First-principles data

## orthorhombic AgCu3O8 [Amm2]
PBE+D3(BJ) results
calculated band gap: 0.00 eV

## trigonal Hf2N2Se [P-3m1], at the lattice parameters of Hf2N2S
LDA results
calculated band gap: 0.47 eV

## trigonal ordered Ge0.25Si0.75O2 [P312], 50% unlike-species pairs, P312 ordering
HSE06@PBE results
calculated band gap: 6.52 eV

## Sb2Ge3O9, sheet, +1.5% uniaxial strain in its plane, at right angles to a shortest lattice vector, other dimensions held
PBE0@PBE results
calculated band gap: 6.32 eV

## orthorhombic AsCa2Cd2I2Sb [Fmm2]
PBE0@PBE results
calculated band gap: 2.38 eV

## GaSe, sheet, on the lattice of GaTe
HSE03 results
calculated band gap: 0.91 eV

## trigonal NiPd5Te6 [P-3m1], -0.75% axial strain in the [0001] direction
MS2 results
calculated band gap: 0.00 eV

## rhombohedral AlTiZr2 [R-3m], +1.6% axial strain in the [11-20] direction
GGA-PBE results
calculated band gap: 0.00 eV

## Ge3Si3N8 [R3], -1.5% uniaxial strain along [0001]
HSE06@PBE results
calculated band gap: 4.61 eV

## Ge3Si [P-3m1]
r²SCAN+rVV10 results
calculated band gap: 0.42 eV

## trigonal ordered Ga0.5Al0.5As [P3m1]
PBE+D3(BJ) results
calculated band gap: 0.78 eV

## ZrTi3O8 [Pm]
HSE results
calculated band gap: 4.35 eV